When dicarbonyl(cyclopentadienyl)cobalt adsorbed on amorphous Si₃N₄ with surface densities of 4.3 NH₂ and 4.3 NH per nm² (1.16 nm² cell) is calculated with transition-state theory on r2SCAN+rVV10 (remark: not checked against measurements; one patch of a glass that a learned potential made; the slab has a lower form), the Arrhenius E_des for intact molecular desorption at 250 °C is 0.64 eV, the log10 of the attempt frequency for molecular desorption in s⁻¹ at 250 °C is 17.0, the log10(k_des/s⁻¹) for molecular desorption at 150 °C is 9.3, the log10(k_des/s⁻¹) for molecular desorption at 250 °C is 10.8, the log10(k_des/s⁻¹) for molecular desorption at 350 °C is 11.8 and the log10(k_des/s⁻¹) for molecular desorption at 450 °C is 12.5. We ran ωB97M-V//ωB97X-D3(BJ) on the gas-phase dissociative electron attachment e⁻ + Sn(OMe)2 → Sn(OMe) + OCH3⁻ (remark: not checked against measurements) and found that its minimum energy thermochemically required for the reaction at 0 K is 2.01 eV. When perovskite SrHfO₃ with 1 Ga substituting for Hf and 1 H interstitial per 8 formula units (lowest arrangement found, stress-free, space group P1, pseudocubic axes a ≤ b ≤ c) is calculated with r2SCAN+rVV10 (remark: not checked against measurements; includes local shifts around the defects), the mean polar displacement Δ_Hf along a is 0.000 angstrom, the average polar displacement of Hf along b is 0.002 angstrom, the mean Hf polar displacement along the c axis is 0.018 angstrom and the polarization estimated from nominal ionic charges is 1.2 μC/cm2. We ran transition-state theory on r2SCAN+rVV10 (no better than guessing on published processes) on the initial uptake of bis(ethylcyclopentadienyl)ruthenium after the inhibitor trimethoxy(propyl)silane (100 Pa; a full layer wherever it stays) on clean Ru(0001) vs. a-Si₃N₄ bearing 4.3 NH₂/nm² and 4.3 NH/nm² (precursor at 10 Pa) (remark: this method missed its lab check on sticking probabilities; first steps on ideal surfaces, not a film's selectivity; one patch of a glass that a learned potential made; the slab has a lower form; this approach missed its lab check on selectivity; uptake on Ru(0001) is rough; uptake on Si3N4 is rough) and found that its orders of magnitude by which uptake on Ru(0001) is faster than on Si₃N₄ at 150 °C is 9.5, its orders of magnitude by which uptake on Ru(0001) is faster than on Si₃N₄ at 250 °C is 7.6 and its orders of magnitude by which uptake on Ru(0001) is faster than on Si₃N₄ at 350 °C is 6.4. When the recoil ejection of GeCl from the surface of dimerized Si₀.₅Ge₀.₅(100) (2×1) with one Cl adsorbed on every dimer atom (kick along the outward normal to the group GeCl as a whole, which has 2 Ge-Ge and 1 Ge-Si bonds to the surface and whose Ge lies 2.05 Å below the highest atom, 1.22 nm² cell at 0 K, one trajectory after a recoil of 7.011 eV) is calculated with r2SCAN molecular dynamics, the magnetic moment enclosed by the atom-centred spheres of the GeCl at a simulation time of 171.98 fs is 0.00 Bohr magnetons and the magnetic moment enclosed by the atom-centred spheres of the GeCl at a simulation time of 215.7 fs is 0.29 Bohr magnetons. We ran r2SCAN+rVV10//rev-vdW-DF2 on the reaction cyclo[C(CH2CH3)(Si)CHCHCHCH]* → (EtCp)* + Si* on Ru/Si-terminated CsCl-type RuSi(110) (remark: the same calculation in rev-vdW-DF2 missed its lab check) and found that its activation barrier relative to the adsorbed reactant is 0.69 eV. We ran HSE06-D3(BJ)//r2SCAN+rVV10 on the reaction BCl2* → BCl* + Cl* (decomposition of an adsorbed fragment; the group's Cl moves to a surface Ge atom that is two bonds from its site, and its B atom bonds to a surface Ge atom that is two bonds from its site) at the two atoms of one dimer (Ge-BCl2 and Ge-Cl) on otherwise bare Ge(001)-(2×1) (2.56 nm² cell) (remark: r2SCAN+rVV10 missed its lab check on barriers) and found that its energy barrier is 1.37 eV and its reverse barrier height Eb,rev is 0.55 eV. When the addition reaction WOCl₄ + SiH₄ → W(SiH₃)(OH)Cl₄ in the gas phase is calculated with r2SCAN-D4//ωB97X-D3(BJ) (remark: not checked against measurements), the ΔH‡(298 K) relative to separated reactants on the singlet surface is 188.3 kJ/mol. We ran transition-state theory on HSE06-D3(BJ)//r2SCAN+rVV10 on bis(ethylbenzene)molybdenum adsorbed on a full inhibitor layer of acetic acid (bound by AcOH + OH* → C2H3O2* + H2O; 5.4 per nm²), less one molecule per cell, on amorphous Al2O3 with 7.2 OH per nm² (1.11 nm² cell) (remark: not checked against measurements; one patch of a glass that a learned potential made; the reference layer relaxed to a lower form; the slab has a lower form; with estimated vibrations) and found that its log10(k_des/s⁻¹) for molecular desorption at 150 °C is 11.2 and its log10(k_des/s⁻¹) for molecular desorption at 250 °C is 12.6. When the reaction C2H5* → CH3* + CH2* on Al-terminated Al3Ti(110) is calculated with rev-vdW-DF2, the dTS(C–C) of the breaking bond is 2.20 angstrom, the abs(ν_imag) at the TS, rigid slab is 484 cm^-1, the transition-state net Bader charge of the adsorbate is -1.35 e and the ZPE correction to Ea,fwd is -0.14 eV. When slip by 1/3[11-20] on (0001) in NbSi2 (space group P6222) (between atomic planes 2.19 Å apart) is calculated with r2SCAN meta-GGA, the magnitude of the slip vector is 4.794 angstrom. When the IrH(CO)₃···BH₂CH₂CHCH₂ product complex formed by gas-phase ligand exchange between Ir(CH₂CHCH₂)(CO)₃ and BH₃ (singlet) is calculated with PBE0-D3(BJ)//ωB97X-D3(BJ) (remark: not checked against measurements), the enthalpy minus the summed enthalpies of the isolated reactants, all at 298 K is -101.9 kJ/mol.